DFT results

Compound & Symmetry & Case & Theory & Remark & ²⁷Al isotropic hyperfine coupling constant [MHz] & ²⁷Al anisotropic hyperfine constant b (A∥ = a + 2b) [MHz] \\
\hline
α-aluminum oxide & R3̄c & Zr_Al–Mg_Al, charge +1, spin 1/2, about C1 symmetry, nucleus: Al with 6 O at 1.85 to 1.95 Å, 3.28 Å from the atom with the most spin & HSE & the isotropic part lacks core polarization & -9.07 & 0.64 \\
2H-aluminum nitride & - & Zn_Al–Ge_Al, charge +1, spin 1/2, about C1 symmetry, nucleus: Al with 4 N at 1.87 to 1.90 Å, 1.9 Å from the atom with the most spin, the higher in isotropic coupling's size of 2 such & PBEsol on HSE06 geometries & the isotropic part lacks core polarization & -15.6 & 0.55 \\
h-BN & P63/mmc & Al on B's site next to Be on B's site, at the measured lattice, charge +1, spin 1, about C1 symmetry, nucleus: Al with 4 N at 1.77 to 2.01 Å, part of the defect, 1.79 Å from the atom with the most spin & HSE & the isotropic part lacks core polarization & -23.5 & 1.94 \\